Computed values

amorphous Ga-Zn oxide (Ga:Zn = 2:1), Ga atom (bonded to 5 O; 2.60 Å from the defect) at interstitial H (charge +1; as a hydroxyl; nearest metals Ga at 2.3 Å, Ga at 2.4 Å, Ga at 2.6 Å, Ga at 3.3 Å and Ga at 3.3 Å); LAK on r2SCAN geometries (remark: such values missed their lab check; a learned potential made the glass); ⁷¹Ga QCC (C_Q) 18.5 MHz
amorphous Ga-Zn mixed oxide with a molar Ga-to-Zn ratio of 5:1, Ga atom (neighbours O at 1.92, 1.94, 2.01 and 2.11 Å; H at 1.71 Å; nearest metal Ga at 2.85 Å; 1.71 Å from the defect) at interstitial H (charge -1; as H on metal; nearest metals Ga at 1.7 Å, Zn at 1.7 Å, Ga at 3.0 Å, Ga at 3.1 Å and Ga at 3.2 Å); LAK on r2SCAN geometries (remark: such values missed their lab check; a learned potential made the glass; usually not the lowest form at this charge; includes a lasting rearrangement of the glass); ⁷¹Ga QCC (C_Q) 16.7 MHz; asymmetry parameter of the nuclear quadrupole interaction 0.57
amorphous In-Ga mixed oxide with a molar In-to-Ga ratio of 1:5, Ga atom (bonded to 5 O at 1.82 to 1.96 Å), undefected host, quenched structure no. 5; HSE06 on r2SCAN geometries (remark: such values missed their lab check; a learned potential made the glass); ⁷¹Ga QCC (C_Q) 17.7 MHz
amorphous In-Ga mixed oxide with a molar In-to-Ga ratio of 1:2, Ga atom (neighbours O at 1.83, 1.84 and 1.86 Å; H at 1.63 Å; nearest metal Ga at 2.84 Å; 1.63 Å from the defect) at an O vacancy holding one H (charge +1; as H on metal; the missing O was bonded to 2 In and 2 Ga; nearest metals Ga at 1.9 Å, In at 2.1 Å, In at 2.3 Å, Ga at 2.5 Å and Ga at 3.7 Å); LAK on r2SCAN geometries (remark: such values missed their lab check; a learned potential made the glass; the structure isn't a minimum in HSE06); ⁷¹Ga QCC (C_Q) 23.1 MHz; asymmetry parameter of the nuclear quadrupole interaction 0.51
a-In–Ga–Zn–O with cation ratio In:Ga:Zn = 2:3:1, Ga atom (with a share of the trapped electrons; neighbours O at 1.85, 1.90 and 1.93 Å; nearest metal Ga at 2.44 Å; 1.69 Å from the defect) at an O vacancy (charge 0; the missing O was bonded to 1 In and 2 Ga; nearest metals Ga at 1.7 Å, Ga at 1.8 Å, In at 2.6 Å, In at 3.2 Å and Zn at 3.5 Å); HSE06 on r2SCAN geometries (remark: such values missed their lab check; a learned potential made the glass); ⁷¹Ga QCC (C_Q) -14.1 MHz; asymmetry parameter of the nuclear quadrupole interaction 0.81
Ga$_{2}$O$_{3}$ with an amorphous structure, Ga atom (bonded to 4 O at 1.82 to 1.89 Å) (the highest in coupling of 4 such), undefected host, quenched structure no. 8; r²SCAN (remark: such values missed their lab check; a learned potential made the glass); ⁷¹Ga QCC (C_Q) 18.5 MHz; asymmetry parameter of the nuclear quadrupole interaction 0.42
amorphous In-Ga-Zn oxide (In:Ga:Zn = 1:4:1), Ga atom (bonded to 4 O at 1.85 to 1.87 Å), defect-free, quenched sample 5; r²SCAN (remark: such values missed their lab check; a learned potential made the glass); ⁷¹Ga QCC (C_Q) 21.6 MHz; asymmetry parameter of the nuclear quadrupole interaction 0.64